formula, symmetry, method, ΔE_f [eV per atom]
Fe3Co2, "R-3m, #166", DFT-r2SCAN, -0.19
Tl2Ba2GeSe5, "I4/mcm, #140", DFT-r2SCAN, -1.19
Co3C2, "P4/mbm, #127", DFT-r2SCAN, 0.49
CsLiFe2Se4, "Pma2, #28", DFT-r2SCAN, -0.82
AlAsF6, "R-3, #148", r²SCAN+rVV10, -2.92
Sc24Ru12Cd5Zn7, "P4mm, #99", r²SCAN+rVV10, -0.52
Cu3WSe5, "P312, #149", r²SCAN+rVV10, -0.29
BaGa2MoS6, "C2/c, #15", DFT-r2SCAN, -1.05
Zn2Nb2Te5, "P-3m1, #164", r²SCAN+rVV10, -0.35
LaSc3InN5, "Cm, #8", DFT-r2SCAN, -1.49
C12N, R-3, r²SCAN+rVV10, 0.06
GdScV2Ge2, "I4mm, #107", DFT-r2SCAN, -0.64